Calculated properties

AFQMC on cohesion (against r²SCAN) run on δ-AlK3F6 finished: auxiliary-field quantum Monte Carlo correction to the cohesive energy = 0.02 eV atom⁻¹
r2SCAN run on Pb4LiK3 (Cmcm) finished: total magnetic moment per atom = 0.00 μB/atom
r2SCAN run on InAsO4 (I41/a) finished: shear modulus μ = 58 GPa, modulus of elasticity = 154 GPa
r²SCAN+rVV10 run on Au3K3Sb2 (R-3m) finished: mass density = 6.71 g/cm3, E_compound − E_competing phases = -31 meV/atom, cohesive energy = 2.98 eV atom⁻¹
a photovoltaic cell's simulation (drift-diffusion, with G0W0's gap and AMSET on r²SCAN's bands) run on CdMgTe2 (P-4m2), light: lamp, lifetime: 1, gap: G0W0, bands: semilocal finished: power conversion efficiency under lamp illumination = 4.8 %, open-circuit voltage (VOC) under the lamp = 1.52 V, short-circuit photocurrent normalised to incident optical power from the lamp = 37 mA/W, FF under lamp light = 85 %
r2SCAN run on HgPdTi6 (Pm-3) (remark: the magnetic order is undecided) finished: maximum local magnetic moment = 0.31 Bohr magnetons, saturation magnetic polarisation Js = 0.00 T, magnitude of the spin polarisation P at the Fermi energy = 0.00 %, lowest energy among non-FM spin configurations, referenced to FM = -4 meV per magnetic atom
r2SCAN run on Ga2Ir3Th (P6/mmm) finished: mass density = 15.10 g/cm3, cohesive energy = 6.28 eV atom⁻¹, DOS at the Fermi level = 0.341 per eV per atom
r2SCAN run on Fe8Ga (R-3) finished: E_f = -0.06 eV atom⁻¹
HSE06 run on BeZn4S5 (I-4) finished: calculated band-gap energy = 3.94 eV
rev-vdW-DF2 run on Ge2Te3 (P-31m) finished: mass density = 5.94 g/cm3, E_compound − E_competing phases = 52 meV/atom, DOS at the Fermi level = 0.44 per eV per atom
r2SCAN run on YPtSb (F-43m) finished: E_f = -1.36 eV atom⁻¹
r2SCAN run on PbCu2S3 (Cmc21) finished: E_f = -0.33 eV atom⁻¹
r²SCAN+rVV10 run on AgKSe2 (Pmmm) finished: V/N = 28.5 A^3/atom
r2SCAN run on (010)-oriented OsGd3 surface (Pnma) finished: surface formation energy = 0.95 J/m^2
AFQMC on cohesion (against r²SCAN) run on CaGeN (C2/m) finished: auxiliary-field quantum Monte Carlo correction to the cohesive energy = -0.07 eV atom⁻¹
r²SCAN, by a search for non-collinear orders run on OsMn (P-6m2) finished: M_tot (noncollinear) = 0.00 μB per formula unit
r2SCAN run on LaPt2 (Cmmm) finished: shear modulus μ = 14 GPa, modulus of elasticity = 42 GPa
r2SCAN run on Ba3V2O8 (R-3m) finished: E_f = -3.15 eV atom⁻¹
r2SCAN run on AlCdAsSe (Pmn21) finished: calculated band-gap energy = 1.64 eV
r2SCAN run on AlMg3 (Pm-3m) finished: mass density = 2.02 g/cm3, E_compound − E_competing phases = 24 meV/atom, cohesive energy = 2.17 eV atom⁻¹, DOS at the Fermi level = 0.37 per eV per atom
r2SCAN run on (001)-oriented Ag2TeS3 surface (Cc) (remark: may be polar) finished: surface formation energy = 0.29 J/m^2
r2SCAN run on Fe3Pt4Al (P4/mmm) finished: total magnetic moment per atom = 1.35 μB/atom
AFQMC on cohesion (with the RPA's size correction) run on CaO finished: cohesive energy from auxiliary-field quantum Monte Carlo = 5.52 eV atom⁻¹, fraction of the cohesive energy due to electron correlation = 33 %; vs measured: cohesive energy = 5.5045 eV per atom (cubic, 0 K)
HSE06+D3 run on alacránite (As8S9) (P2/c) finished: calculated band-gap energy = 2.36 eV
r2SCAN run on barite (BaSO4), (210) facet finished: E_vac − E_VBM = 7.14 eV
r2SCAN run on C49 HfSi2 (Cmcm) finished: mass density = 8.03 g/cm3, E_compound − E_competing phases = 10 meV/atom, cohesive energy = 5.79 eV atom⁻¹, DOS at the Fermi level = 0.21 per eV per atom; vs measured: density = 7.97 g/cm³ (C49)
r2SCAN run on Ni2PrCaO6 (Pmn21) finished: V/N = 10.6 A^3/atom
r2SCAN run on LaY2Pt (Pnma), no spin finished: shear modulus μ = 18.3 GPa, modulus of elasticity = 48.9 GPa
HSE06 run on Mn2Ti3SnP6O24 (R3) finished: calculated band-gap energy = 1.61 eV
r²SCAN+U+rVV10 run on Mn2CuO6 (P-31m) finished: calculated band-gap energy = 0.00 eV
G0W0@r²SCAN run on Mo3Cs2O10 (C2/c) finished: calculated difference between the direct and fundamental G0W0 band gaps without excitonic effects = 0.09 eV
r2SCAN run on AgBa2O3 (Immm) finished: mass density = 6.55 g/cm3, E_compound − E_competing phases = -44 meV/atom, cohesive energy = 4.62 eV atom⁻¹